Within GFN1-xTB (tight binding), Pt3ReSSe7 [P3m1] is found to have a density of states within about 0.4 eV of the Fermi level of 0.782 states/eV per atom.